{"compound": "Ba2SrCa", "space_group": "F-43m", "system": "cadmium on the calcium site, 1-in-8 replacement", "method": "GGA-PBEsol", "substitutional energy [eV]": -0.12}
{"compound": "TiNb6Ga", "space_group": "Amm2", "system": "Zr substituting for Ti, 1 in 4", "method": "r²SCAN", "substitutional energy [eV]": 0.18}
{"compound": "YRu4P12", "space_group": "Im-3", "system": "sulfur on the phosphorus site, 1-in-24 replacement", "method": "BEEF-vdW", "remark": "doubtful: it includes the strain energy of another functional's geometry", "substitutional energy [eV]": -0.17}
{"compound": "2H-GaAs", "system": "silver on the gallium site, 1-in-18 replacement", "method": "SevenNet-l3i5 (machine-learned potential)", "substitutional energy [eV]": 1.50}
{"compound": "Zr2Ta2MoC5", "space_group": "C2/m", "system": "N substituting for C (next to 6 Ta), 1 in 15", "method": "BEEF-vdW", "remark": "doubtful: it includes the strain energy of another functional's geometry", "substitutional energy [eV]": -0.69}
{"compound": "In4Sn5", "space_group": "I4/mmm", "system": "lead on the tin site (next to 8 In and 4 Sn), 1-in-15 replacement", "method": "r²SCAN", "substitutional energy [eV]": -0.19}
{"compound": "Zr2PtNi2", "space_group": "P4/mbm", "system": "palladium on the platinum site, 1-in-6 replacement", "method": "r2SCAN+rVV10+SOC", "substitutional energy [eV]": 0.75}
{"compound": "ThRh2B2C", "space_group": "I4/mmm", "system": "gallium on the boron site, 1-in-10 replacement", "method": "HSE", "substitutional energy [eV]": 1.87}
{"compound": "Ca2Br3Cl", "space_group": "Pm", "system": "copper on the calcium site (next to 5 Br and 1 Cl), 1-in-8 replacement", "method": "r²SCAN", "substitutional energy [eV]": 6.36}
{"compound": "Sr2RuPt3Ge4", "space_group": "P-4m2", "system": "gold on the platinum site (4-fold site), 1-in-9 replacement", "method": "HSE", "substitutional energy [eV]": 1.53}
{"compound": "ZnMn3O7", "space_group": "R-3", "system": "lithium on the zinc site, 1-in-4 replacement", "method": "GGA-PBEsol", "remark": "not the ground state", "substitutional energy [eV]": -0.23}
{"compound": "SnGe3Si10", "space_group": "R3m", "system": "antimony on the germanium site (site 2 of 3), 1-in-9 replacement", "method": "optB88-vdW", "remark": "doubtful: it includes the strain energy of another functional's geometry", "substitutional energy [eV]": 1.25}
{"compound": "CsRbAg2HfSe4", "space_group": "P2", "system": "tantalum on the hafnium site, 1-in-4 replacement", "method": "PET-OMat-S+D3(BJ) (machine-learned potential)", "substitutional energy [eV]": 1.95}
{"compound": "Ti2NbPd8", "space_group": "P-1", "system": "gold on the palladium site (site 1 of 4), 1-in-24 replacement", "method": "GGA-PBEsol", "substitutional energy [eV]": 0.18}
{"compound": "AlB2PAs2", "space_group": "Imm2", "system": "sulfur on the arsenic site, 1-in-18 replacement", "method": "r²SCAN", "substitutional energy [eV]": 1.09}
{"compound": "Al4NP3", "space_group": "Cm", "system": "germanium on the aluminum site (site 3 of 4), 1-in-16 replacement", "method": "HSE", "substitutional energy [eV]": 2.47}